When Sc4FeRh in C2/c is calculated with r2SCAN, the field gradient Vzz (Fe) is -3.74 ×10²¹ V/m², the field gradient's asymmetry (Fe) is 0.15, the field gradient Vzz (Rh) is 6.58 ×10²¹ V/m² and the field gradient's asymmetry (Rh) is 0.81.
We ran r2SCAN on YbNiIn2 in Cmcm and found that its field gradient Vzz (Ni) is -1.98 ×10²¹ V/m², its field gradient's asymmetry (Ni) is 0.06, its quadrupole coupling size (Ni) is 7.76 MHz, its highest NQR line (Ni) is 3.88 MHz, its field gradient Vzz (In) is 8.83 ×10²¹ V/m² and its field gradient's asymmetry (In) is 0.32.
We ran r²SCAN+U on CuMgGe2O6 in C2/c and found that its field gradient Vzz (Cu) is 25.0 ×10²¹ V/m², its field gradient's asymmetry (Cu) is 0.15, its quadrupole coupling size (Cu) is 133 MHz, its highest NQR line (Cu) is 66.9 MHz, its field gradient Vzz (Mg) is -2.77 ×10²¹ V/m² and its field gradient's asymmetry (Mg) is 0.10.
When Y2Rh2Sn3 in C2/m is calculated with r2SCAN, the field gradient Vzz (Y) is -4.66 ×10²¹ V/m², the field gradient's asymmetry (Y) is 0.69, the field gradient Vzz (Rh) is 5.46 ×10²¹ V/m² and the field gradient's asymmetry (Rh) is 0.58.
We ran r2SCAN on GaTi4Se8 in F-43m and found that its field gradient Vzz (Ga) is -0.04 ×10²¹ V/m², its field gradient Vzz (Ti) is 1.79 ×10²¹ V/m², its field gradient's asymmetry (Ti) is 0.04, its quadrupole coupling size (Ti) is 10.7 MHz and its highest NQR line (Ti) is 2.29 MHz.
When V3W6Mo in P-1 is calculated with r2SCAN, the field gradient Vzz (Mo) is 1.24 ×10²¹ V/m², the field gradient's asymmetry (Mo) is 0.42, the quadrupole coupling size (Mo) is 0.661 MHz and the highest NQR line (Mo) is 0.192 MHz.
When YHf2Zr3N6 in C2/m is calculated with r2SCAN, the field gradient Vzz (Y) is -2.12 ×10²¹ V/m², the field gradient's asymmetry (Y) is 0.01, the field gradient Vzz (Hf) is 2.07 ×10²¹ V/m², the field gradient's asymmetry (Hf) is 0.97, the quadrupole coupling size (Hf) is 169 MHz and the highest NQR line (Hf) is 32.4 MHz.
We ran r²SCAN+rVV10 on CaAg2GeSe4 in I222 and found that its field gradient Vzz (Ag) is 12.2 ×10²¹ V/m², its field gradient's asymmetry (Ag) is 0.92, its field gradient Vzz (Ca) is -2.37 ×10²¹ V/m², its field gradient's asymmetry (Ca) is 0.02, its quadrupole coupling size (Ca) is 2.34 MHz and its highest NQR line (Ca) is 0.501 MHz.
When YAg3Ga3 in P2_1/m is calculated with r2SCAN, the field gradient Vzz (Y) is 2.02 ×10²¹ V/m² and the field gradient's asymmetry (Y) is 0.39.
We ran r²SCAN+rVV10 on Ca3MgTe4 in Cmmm and found that its field gradient Vzz (Mg) is -0.106 ×10²¹ V/m², its field gradient's asymmetry (Mg) is 0.58, its quadrupole coupling size (Mg) is 0.509 MHz and its highest NQR line (Mg) is 0.144 MHz.
We ran r2SCAN on TiRhSi in Pnma and found that its field gradient Vzz (Ti) is -1.69 ×10²¹ V/m², its field gradient's asymmetry (Ti) is 0.23, its quadrupole coupling size (Ti) is 10.1 MHz, its highest NQR line (Ti) is 2.15 MHz, its field gradient Vzz (Rh) is -2.38 ×10²¹ V/m² and its field gradient's asymmetry (Rh) is 0.68.
We ran r2SCAN on HfNbZn2 in P4/mmm and found that its field gradient Vzz (Hf) is 16.1 ×10²¹ V/m², its field gradient's asymmetry (Hf) is 0.00, its quadrupole coupling size (Hf) is 1308 MHz, its highest NQR line (Hf) is 280 MHz, its field gradient Vzz (Nb) is 5.35 ×10²¹ V/m² and its field gradient's asymmetry (Nb) is 0.00.
We ran r²SCAN+rVV10 on NaAgSn2Cl6 in R3 and found that its field gradient Vzz (Na) is 0.41 ×10²¹ V/m², its field gradient's asymmetry (Na) is 0.00, its quadrupole coupling size (Na) is 1.03 MHz, its highest NQR line (Na) is 0.516 MHz, its field gradient Vzz (Ag) is 4.92 ×10²¹ V/m² and its field gradient's asymmetry (Ag) is 0.00.
When Hf2C in R-3m is calculated with r2SCAN, the field gradient Vzz (Hf) is 1.08 ×10²¹ V/m², the field gradient's asymmetry (Hf) is 0.00, the quadrupole coupling size (Hf) is 88.1 MHz, the highest NQR line (Hf) is 18.9 MHz, the field gradient Vzz (C) is 0.71 ×10²¹ V/m² and the field gradient's asymmetry (C) is 0.00.
We ran r2SCAN on CrW3O12 in P1 and found that its field gradient Vzz (Cr) is 4.78 ×10²¹ V/m², its field gradient's asymmetry (Cr) is 0.40, its quadrupole coupling size (Cr) is 17.3 MHz and its highest NQR line (Cr) is 8.89 MHz.
When Zr4CuZn in I422 is calculated with r2SCAN, the field gradient Vzz (Zr) is 8.07 ×10²¹ V/m², the field gradient's asymmetry (Zr) is 1, the quadrupole coupling size (Zr) is 34.3 MHz, the highest NQR line (Zr) is 9.09 MHz, the field gradient Vzz (Cu) is 3.21 ×10²¹ V/m² and the field gradient's asymmetry (Cu) is 0.00.
When Ca6Ge5N2 in Pmmn is calculated with r2SCAN, the field gradient Vzz (N) is -2.22 ×10²¹ V/m², the field gradient's asymmetry (N) is 0.73, the quadrupole coupling size (N) is 1.10 MHz and the highest NQR line (N) is 1.02 MHz.
When Ni2PdCu3 in R-3m is calculated with r2SCAN, the field gradient Vzz (Pd) is 0.34 ×10²¹ V/m², the field gradient's asymmetry (Pd) is 0.00, the quadrupole coupling size (Pd) is 5.48 MHz, the highest NQR line (Pd) is 1.64 MHz, the field gradient Vzz (Cu) is 1.72 ×10²¹ V/m² and the field gradient's asymmetry (Cu) is 0.63.
We ran r2SCAN on BaCaGe in P4/nmm and found that its field gradient Vzz (Ba) is 2.88 ×10²¹ V/m², its field gradient's asymmetry (Ba) is 0.00, its quadrupole coupling size (Ba) is 16.4 MHz, its highest NQR line (Ba) is 8.20 MHz, its field gradient Vzz (Ca) is 0.87 ×10²¹ V/m² and its field gradient's asymmetry (Ca) is 0.00.
We ran r²SCAN+rVV10 on TcI3Cl in C2/m and found that its field gradient Vzz (Tc) is -12.7 ×10²¹ V/m², its field gradient's asymmetry (Tc) is 0.17, its quadrupole coupling size (Tc) is 39.5 MHz, its highest NQR line (Tc) is 6.56 MHz, its field gradient Vzz (Cl) is 14.3 ×10²¹ V/m² and its field gradient's asymmetry (Cl) is 0.01.
We ran r²SCAN+U on VWF6 in R-3 and found that its field gradient Vzz (F) is 10.2 ×10²¹ V/m² and its field gradient's asymmetry (F) is 0.15.
When ScZr2TiCo2 in Ibam is calculated with r2SCAN, the field gradient Vzz (Co) is 6.59 ×10²¹ V/m², the field gradient's asymmetry (Co) is 0.22, the quadrupole coupling size (Co) is 66.9 MHz and the highest NQR line (Co) is 14.3 MHz.
We ran r2SCAN on CsPbNpO6 in Imma and found that its field gradient Vzz (Cs) is 0.69 ×10²¹ V/m², its field gradient's asymmetry (Cs) is 0.35, its quadrupole coupling size (Cs) is 0.058 MHz, its highest NQR line (Cs) is 0.012 MHz, its field gradient Vzz (Pb) is -43.7 ×10²¹ V/m² and its field gradient's asymmetry (Pb) is 0.06.
When ScIrPtIn in I-4m2 is calculated with r2SCAN, the field gradient Vzz (Sc) is -1.13 ×10²¹ V/m², the field gradient's asymmetry (Sc) is 0.00, the quadrupole coupling size (Sc) is 6.00 MHz, the highest NQR line (Sc) is 1.29 MHz, the field gradient Vzz (In) is -0.52 ×10²¹ V/m² and the field gradient's asymmetry (In) is 0.00.